Simulation summary

| Compound | System | Functional | Remark | Result |
|---|---|---|---|---|
| a shorted capacitor of polar (Pca21) Hf0.5Zr0.5O2 (001) between O-ended IrO2(100) electrodes | 8 cation planes thick, ordered alloy, rutile IrO2 strained to fit the film, abrupt single-domain model, polarization counted from cubic fluorite, with 1 O removed for each outermost cation at its top interface, polarized away from the top interface, at the interface that the polarization points away from | r2SCAN+rVV10 | not checked against measurements; an electrode reconstructed | interfacial separation (outermost film cations to first electrode plane) 1.33 Å; buckling of the first electrode layer 0.45 Å; total Bader charge in the interface-side half of the electrode slab -7.38 e/nm² |
| a shorted capacitor of polar (Pca21) Hf0.5Zr0.5O2 (001) between Ni(001) electrodes | 10 cation planes thick, ordered alloy, fcc Ni strained to fit the film, abrupt single-domain model, polarization counted from cubic fluorite, at the interface that the polarization points away from | r2SCAN+rVV10 | not checked against measurements | interfacial separation (outermost film cations to first electrode plane) 2.76 Å; buckling of the first electrode layer 0.35 Å; total Bader charge in the interface-side half of the electrode slab 2.20 e/nm²; mean magnetic moment in the electrode's first plane 0.79 μB; Bader atomic charge averaged over the film's outermost O atoms -1.23 e; largest outward offset of the film's O from its terminal cation layer 1.27 Å |
| tetragonal P4mm PbTiO3(001) ferroelectric capacitor with Cr(001) electrodes under short-circuit boundary conditions | 16 cation planes thick, ending in TiO2 below and PbO above, bcc Cr strained to fit the film, abrupt single-domain model, polarized toward the top interface, at the interface that the polarization points away from | r2SCAN+rVV10 | not checked against measurements | interfacial separation (outermost film cations to first electrode plane) 2.20 Å; buckling of the first electrode layer 0.00 Å; total Bader charge in the interface-side half of the electrode slab 4.11 e/nm²; Bader atomic charge averaged over the film's outermost O atoms -1.23 e; largest outward offset of the film's O from its terminal cation layer 0.33 Å |
| shorted MIM capacitor with a wurtzite Al0.67Sc0.33N(0001) dielectric and Pt(111) electrodes | 8 cation planes thick, ordered alloy with zigzag chains of the rarer cation, fcc Pt strained to fit the film, abrupt single-domain model, with Nb in place of the metal of the electrode's first plane at its top interface, polarized away from the top interface, at the interface that the polarization points away from | r2SCAN+rVV10 | not checked against measurements; an electrode reconstructed | interfacial separation (outermost film cations to first electrode plane) 2.55 Å; buckling of the first electrode layer 0.07 Å; total Bader charge in the interface-side half of the electrode slab 5.27 e/nm²; Bader atomic charge averaged over the film's outermost N atoms -2.10 e; largest outward offset of the film's N from its terminal cation layer 0.84 Å |
| short-circuited TiN(111)/Hf0.5Zr0.5O2(001)/TiN(111) capacitor with a polar Pca2_1 film and Ti-terminated electrodes | 8 cation planes thick, ordered alloy, rock-salt TiN strained to fit the film, abrupt single-domain model, polarization counted from cubic fluorite, with Al in place of the metal of the electrode's first plane at its top interface, polarized away from the top interface, at the interface that the polarization points away from | r2SCAN+rVV10 | not checked against measurements; the film became distorted at an interface | interfacial separation (outermost film cations to first electrode plane) 2.69 Å; buckling of the first electrode layer 0.21 Å; total Bader charge in the interface-side half of the electrode slab 6.81 e/nm²; Bader atomic charge averaged over the film's outermost O atoms -1.56 e; largest outward offset of the film's O from its terminal cation layer 1.77 Å |